First-principles data

At the ωB97M-V/C-PCM//B3LYP-D4 level, the aqueous cleavage of the Si-O bond of Si(OSiH3)F2-OSiH3 (a cluster model of SiO2) by HF2⁻ (no further explicit waters, etchant at 1 mol/L, associative path) (remark: this method missed its lab check; with so few waters the separated reactants lie too high, so the etchant seems too reactive) shows a Gibbs energy change ΔG for forming the prereaction complex from the separated reactants at 25 °C of 10.1 kJ/mol, a Gibbs free energy of the first transition state (Si-F bond formation) relative to the separated reactants at 25 °C of 11.0 kJ/mol, a relative Gibbs energy of intermediate 1 (adduct, 25 °C, separated reactants = 0) of -10.0 kJ/mol, a relative Gibbs energy of TS2 (Si-F formation and H transfer, 25 °C, separated reactants = 0) of 59.5 kJ/mol, a second-intermediate free energy referenced to the free reactants (adduct, 25 °C) of -3.4 kJ/mol and a Gibbs energy ΔG at 25 °C of the third intermediate (an adduct) referenced to infinitely separated reactants of -6.9 kJ/mol.

According to r2SCAN meta-GGA, an In atom (bonded to 5 O; to 6 O without the defect; 3.80 Å from the defect) at interstitial H (charge -1; as a hydroxyl; nearest metals Zn at 2.5 Å, In at 2.6 Å, In at 2.6 Å, Zn at 2.7 Å and In at 2.9 Å) in amorphous In-Zn-O with In:Zn = 2:1 (remark: not checked against measurements; a learned potential made the glass; it may ionize in a larger cell; metals trap two of the electrons, and in HSE06 such forms are almost never as stable as charge +1; includes a lasting rearrangement of the glass; without the cell's charged background, about 0.2 eV higher per unit of positive charge; with the core hole its sign may differ) has an initial-state In 1s core-level shift (CLS) from the mean In binding energy in the defect-free film of 0.20 eV and an initial-state In 1s core-level binding energy shift relative to the same atom in the defect-free structure of 0.29 eV.

At the HSE06 on r2SCAN+rVV10 geometries level, an unsupported (011) nanosheet comprising 4 cationic layers of orthorhombic Pca21-HfO$_2$ (polar axis c, with 1 × (OH⁻ added on the positive face and H⁺ added on the negative face) per 37 Å² cell) (remark: not checked against measurements; the bare film is only metastable; sensitive to the arrangement of H) shows an ionisation potential shift relative to the clean slab (measured from the bulk valence band maximum, averaged over the two faces) of 0.18 eV.

According to HSE06 + one-dimensional multiphonon theory, Li on C's site in C (Fd-3m) (net spin 1 μB at charge -2 and 0 μB at charge -3) (remark: an unsure charge correction; other routes probably dominate; the repulsion is overstated; such values missed their lab check badly, and real capture can be far faster) has an electron-capture cross section of the -2 charge state at 300 K, direct multiphonon process of 1.5e-24 cm², an electron-capture cross section of the -2 charge state at 450 K, direct multiphonon process of 2.3e-23 cm² and an electron capture coefficient C$_n$ at 300 K by direct multiphonon capture, initial charge state -2 of 2.6e-17 cm³/s.

According to PBEsol ΔSCF on r2SCAN+rVV10 geometries, a C atom (in a molecule with no bond to the surface; bonded to 2 H, C and Ru; one of 2 alike) of intact adsorbed (2,4-dimethylpentadienyl)(ethylcyclopentadienyl)ruthenium on β-Si3N4(0001) with 6.0 NH2 and 6.0 NH per nm² (coverage 0.67 per nm²) (remark: not checked against measurements) has a core-level C 1s binding-energy shift (relative to C bonded to 2 H, C and Ru in gaseous Ru(EtCp)(dmpd)) of -0.72 eV.

At the r2SCAN+rVV10 level, the etch step HCl(g) → Cl (on 1 Zr) + H (on 1 O) (HCl splitting its H-Cl bond, starting over Zr and O) on monoclinic ZrO$_2$(001) carrying 7.5 bridging OH groups per nm² (1.07 nm² cell) (remark: not checked against measurements; no saddle was found) shows a kinetic barrier from the starting point of the reaction pathway of 0.00 eV.

At the r2SCAN+rVV10 level, zinc blende Al0.75Sc0.25N with Si on 8.33% of the cation sites and C on 8.33% of the anion sites (stress-free, one quasi-random Al32Sc12Si4C4N44 cell) shows an effective coordination number of N of 3.8, a mean bond length at N sites of 1.928 angstrom, an effective coordination number of C of 3.8 and a mean bond length at C sites of 1.917 angstrom.

At the HSE06//r2SCAN+rVV10 level, the reaction O(surface) + 1/2 S2(g) → S(surface) + 1/2 O2(g) on initially bare tetragonal SrTiO3(001), SrO-ended, after replacing 14.9 O per nm² by S (1.21 nm² cell) (remark: not checked against measurements; a rebuilt layer, which a real surface needn't reach; the slab may be too thin) shows an avg. reaction energy, zero to current coverage of 1.92 eV.

At the r2SCAN meta-GGA level, tetragonal (P42/nmc) Hf0.25Zr0.75O2 with Al on 6.25% of the cation sites and compensating vacancies on 1.56% of the O sites (stress-free, one quasi-random Zr23Hf7Al2O63 cell) (remark: the same calculation in r2SCAN+rVV10 missed its lab check) shows a ΔE relative to the polar Pca2_1 phase of 7.9 meV per formula unit.

At the optB88-vdW//rev-vdW-DF2 level, Al(CH$_3$)$_2$Cl adsorbed on the Al/Ir-terminated (110) surface of IrAl precovered with Al at 3.9 nm⁻² (1.02 nm² cell) (remark: the same calculation in rev-vdW-DF2 missed its lab check on clean surfaces; it may split as it lands) shows an E$_{ad}$ (negative = bound) of -1.83 eV and a ΔΔE_ads vs. clean surface (positive = weaker binding) of 0.04 eV.

At the r2SCAN meta-GGA level, the Ia-3 phase of In$_2$O$_3$ with iodine incorporated at 1.04% of its oxygen sites (4.8×10²⁰ dopants per cm³) (periodic array of neutral dopants, at the undoped r2SCAN lattice, no spin-orbit coupling) (remark: not checked against measurements) shows a rigid-band Fermi level above the CBM of the pristine host at the same electron density of 0.845 eV and a D(E$_F$) for rigid bands of the pure host at matched electron density of 1.1e+21 per eV per cm³.

According to r2SCAN on HSE06 geometries, a complex of B replacing Si and a Si-site vacancy (B$_{Si}$–V$_{Si}$) in 3C-SiC (F$\bar{4}$3m, cubic) (3C polytype, charge -1, spin 1, about Cs symmetry, nucleus: Si with 4 C at 1.84 to 1.90 Å, 1.84 Å from the atom with the most spin) (remark: the ground state is unsure; may be spin-contaminated; the isotropic part lacks core polarization) has a Fermi-contact hyperfine coupling a for silicon-29 of 15.0 MHz and a silicon-29 dipolar hyperfine coupling constant (A∥ − A$_{iso}$)/2 of 0.18 MHz.